Simulation summary

Task: estimate the ωB97X-D3(BJ) result for gaseous ClO3⁺ (singlet, cation of: chlorine trioxide).
Answer: distance from central Cl to ligand O 1.391 Å and ∠O–Cl–O 120 degrees